Within RPBE//rev-vdW-DF2, breakdown of CH3CO already adsorbed on molybdenum (321) into CH3* and CO* (remark: not checked against measurements) is found to have a ΔE of reaction with adsorbates at infinite separation of -0.38 eV.

The reaction MoO2Cl2 → MoOCl2* + O* at a full inhibitor layer of trimethoxy(propyl)silane (bound by Si(nPr)(OMe)3 → SiC6H15O3* + ½ H2; 1.9 per nm²) on bare Ru(0001) (1.57 nm² cell) was studied in rev-vdW-DF2//r²SCAN+rVV10 (remark: not checked against measurements; the inhibitors move aside, over an unknown barrier), where its reaction energy with the products still adsorbed, referenced to the separated reactants equals -2.22 eV.